Calculated properties

orthorhombic Zr2TaNbGe2 (Immm, no. 71), ε_biax = +1.2% in the (001) plane / r2SCAN / volume: 19.0 Å³/atom
bcc Ar (Im-3m, no. 229) / rVV10 (remark: doubtful) / hole mass (harmonic mean over directions): 2.345 m_e
Hf2ZrNi4P4 (I-42m) / MACE-MPA-0 (machine-learned potential) / formation energy: -0.90 eV/atom
tetragonal Hf2MoCd (P4/mmm, no. 123) / r2SCAN / density: 11.89 g/cm³ / mean distance to the nearest neighbour: 2.897 Å / lattice constant a: 3.397 Å / lattice constant c: 6.845 Å / mean distance from the Cd site to its 14 nearest neighbours: 3.212 Å
FeCo15Ni4 (P4/mmm), at 7.5 GPa / PET-OMat-S (machine-learned potential) / volume: 10.1 Å³/atom
WPt5 (P4/mmm) / r2SCAN+SOC / density of states within about 0.2 eV of the Fermi level: 1.044 states/eV per atom
CISb (Pmmn) / HSE06+D3 / volume: 42.5 Å³/atom
tetragonal CSe2 (P42/mnm, no. 136), +0.75% shear, axes [110] and [001] / rev-vdW-DF2 / computed smallest direct gap: 2.368 eV
orthorhombic Ti3CrCN (Amm2, no. 38), lattice parameters set to Ti3MoCN values / r2SCAN / density of states within about 0.2 eV of the Fermi level: 0.423 states/eV per atom / spin polarisation near the Fermi level: -14.37 % / largest spin moment on one atom: 1.810 μB
ZrTi2Se6 (C2/m), +2% biaxial strain in the (001) plane / HSE06+D3(BJ) (remark: doubtful) / computed smallest direct gap: 0.504 eV
InGa2AlSb4 (C2) / r2SCAN / lattice constant a: 8.848 Å / lattice constant b: 12.46 Å / lattice constant c: 6.258 Å / density: 5.229 g/cm³ / mean distance to the nearest neighbour: 2.681 Å
cubic NpH2 (Fm-3m, no. 225), ε_biax = +2.4% in the (001) plane / HSE06 (remark: not the ground state) / volume: 11.9 Å³/atom